DFT results

La2SiCl2 in C2/m, #12; r2SCAN+rVV10; formation energy per atom -1.86 eV atom⁻¹
BeRh6LiP3 in P-6m2, #187; r2SCAN; formation energy per atom -0.72 eV atom⁻¹
NaB2F7 in P2_1, #4; r2SCAN+rVV10; formation energy per atom -3.12 eV atom⁻¹
Ta3Rb4SbO12 in C2, #5; r2SCAN; formation energy per atom -2.58 eV atom⁻¹
BiI2Cl in C2/m, #12; r2SCAN+D4; formation energy per atom -0.72 eV atom⁻¹
Li2In3 in P4/m; r2SCAN; formation energy per atom -0.28 eV atom⁻¹
YBr4O(ClO2) in Pc; r2SCAN+rVV10; formation energy per atom -0.92 eV atom⁻¹
ruthenium monocarbide in F-43m, #216; r2SCAN; formation energy per atom 0.37 eV atom⁻¹
ZnTlF3 in Pm-3m, #221; r2SCAN; formation energy per atom -2.35 eV atom⁻¹
ordered Ga0.75Al0.25Sb in I-42m, #121; r2SCAN+rVV10; formation energy per atom -0.21 eV atom⁻¹
α-elemental boron in R-3m, #166; r2SCAN; formation energy per atom 0.00 eV atom⁻¹ [measured: B (amorphous): formation enthalpy 0.9 kcal/mol (298 K)]
AlHgCsTe3 in C2/m, #12; r2SCAN+rVV10; formation energy per atom -0.67 eV atom⁻¹